Simulation summary

| formula | case | functional | remark | net growth per cycle (GPC) of Pt at 100 °C [atoms/nm²] | net growth per cycle (GPC) of Pt at 200 °C [atoms/nm²] |
|---|---|---|---|---|---|
| thermal ALD of Pt from CpPtMe3 and N2O (precursor first) on Pt(111) | doses: 10 Pa for 2 s then 100 Pa for 10 s, with 5 s purges | a mean-field microkinetic model on r2SCAN+rVV10//rev-vdW-DF2 (worse than guessing on published processes) | this model missed its lab check; the precursor already loosens a ligand as it lands; the model has no sink for the precursor's carbon, so any that stays limits growth; no growth of Pt, with solid C favoured; that may be false, as this functional puts deposition too far uphill | 0.00 | 0.00 |